- transition state for the gas-phase protolysis reaction W(CH3)5F + HF → W(CH3)4F2 + CH4, via the spin-singlet route: ωB97X-D3(BJ) modulus of the imaginary frequency ω‡ 794 cm^-1, net charge of the first reactant fragment from Hirshfeld population analysis 0.04 e
- Si-C bond cleavage in aqueous solution at the corner Si(OH)-CH2 site of the otherwise H-capped Si4(CH2)6 cage (model cluster for SiC) by OH⁻, 1 M etchant, 3 more waters treated explicitly, associative channel: B3LYP-D4/C-PCM (remark: this method missed its lab check) free energy difference at 25 °C between the two points that fix the ωB97M-V barrier (upper minus lower) 143.5 kJ/mol
- reaction Co(acac)2* → Co(CH3C(O)CHC(CH2)O)(acac)* + H* on Si-terminated CoSi2(111) precovered with 4.7 I per nm², 1.49 nm² cell, acac: acetylacetonate: optB88-vdW//rev-vdW-DF2 (remark: the same calculation in rev-vdW-DF2 missed its lab check on clean surfaces' barriers; the layer rearranges into a higher form than its reference, and a lower one may exist; it binds differently on the clean surface) difference in gas-referenced transition-state energy between the covered and clean surfaces (covered − clean) 1.16 eV
- surface-fluorinated monoclinic HfO2(001) bearing 7.6 bridging fluorine atoms per square nanometer, C atom (bonded to 3 H and C; one of 2 alike) of intact adsorbed Ru(EtCp)2, adsorbed at an areal density of 0.95/nm²: r²SCAN ΔSCF on r²SCAN+rVV10 geometries (remark: not checked against measurements; one of several forms of this termination; the surface is metastable, as it has a lower form) core-level C 1s binding-energy shift (relative to C bonded to 3 H and C in gaseous Ru(EtCp)2) -0.37 eV, initial-state part of the C 1s shift (relative to C bonded to 3 H and C in gaseous Ru(EtCp)2) 0.53 eV, final-state (screening) part of the C 1s shift (relative to C bonded to 3 H and C in gaseous Ru(EtCp)2) -0.90 eV